Simulation summary

Crystal, Space group, Theory, Result
VCrMn2, "P4/mmm, no. 123", r²SCAN, C11 216 GPa; C12 37.0 GPa; C13 39.3 GPa; C33 211 GPa; C44 88.5 GPa; C66 87.0 GPa
Y3ScP4, "P2/c, no. 13", r²SCAN, C46 17.0 GPa
Ga2SbTe4, "P4/nnc, no. 126", r2SCAN+rVV10, C11 44.7 GPa; C12 5.5 GPa; C13 10.0 GPa; C33 67.0 GPa; C44 15.9 GPa; C66 15.1 GPa
InNb2O6, "C2/m, no. 12", r²SCAN, C11 171 GPa; C12 79.6 GPa; C13 54.8 GPa; C22 256 GPa; C23 29.8 GPa; C33 97.1 GPa
nickel(III) sulfate (Ni2(SO4)3), "R-3, no. 148", r2SCAN+U, C11 86.5 GPa; C12 8.4 GPa; C13 25.4 GPa; C33 79.7 GPa; C44 42.1 GPa; C14 -3.5 GPa
BaBi2O4, "C2/m, no. 12", r2SCAN+rVV10, C46 2.4 GPa
ordered Cs1.5Rb0.5NaAs, "P3m1, no. 156", r2SCAN+rVV10, C11 29.1 GPa; C12 11.1 GPa; C13 10.0 GPa; C33 16.8 GPa; C44 10.3 GPa; C14 0.1 GPa
BaCuCr2O8, "P-1, no. 2", r²SCAN, C45 2.2 GPa; C46 -0.7 GPa; C56 -15.6 GPa
SrLa5, "P4/mmm, no. 123", r²SCAN, C11 46.4 GPa; C12 -2.9 GPa; C13 13.4 GPa; C33 38.1 GPa; C44 16.5 GPa; C66 8.6 GPa
Y4Cu2In5, "P2/m, no. 10", r²SCAN, C11 109 GPa; C12 49.0 GPa; C13 48.7 GPa; C22 77.0 GPa; C23 54.9 GPa; C33 112 GPa
H-type lanthanum disilicate, -, r²SCAN, C11 199 GPa; C12 43.3 GPa; C13 56.3 GPa; C22 177 GPa; C23 53.7 GPa; C33 196 GPa
Sr2ZnN2, "I4/mmm, no. 139", r²SCAN, C11 128 GPa; C12 33.0 GPa; C13 39.5 GPa; C33 184 GPa; C44 23.0 GPa; C66 50.3 GPa